{"formula": "RbBa2TaO5", "sg": "#71", "xc": "evGW0@r²SCAN", "theoretical direct gap Eg,dir [eV]": 4.843}
{"formula": "BaOBr", "sg": "#12", "xc": "ωB97X", "theoretical direct gap Eg,dir [eV]": 9.404}
{"formula": "Sn2ClF5", "sg": "#107", "case": "cell parameters taken from Pb2ClF5", "xc": "SCAN0", "theoretical direct gap Eg,dir [eV]": 6.158}
{"formula": "S", "sg": "#67", "case": "P = 4 GPa", "xc": "TM", "theoretical direct gap Eg,dir [eV]": 0.838}
{"formula": "CaSnSSe", "sg": "#25", "xc": "HSE06 hybrid DFT", "theoretical direct gap Eg,dir [eV]": 0.389, "directional harmonic mean hole mass ⟨1/mh*⟩⁻¹ [m_0]": 0.065}
{"formula": "Sr2AuAs", "sg": "R3m", "xc": "r2SCAN meta-GGA", "theoretical direct gap Eg,dir [eV]": 0.619}
{"formula": "BiSbGeO5", "sg": "Cm", "xc": "HSE06 hybrid DFT", "theoretical direct gap Eg,dir [eV]": 3.627}
{"formula": "CuAgZnSiSTe3", "sg": "#1", "case": "(001)-plane biaxial strain: -0.8%", "xc": "r2SCAN meta-GGA", "theoretical direct gap Eg,dir [eV]": 0.642}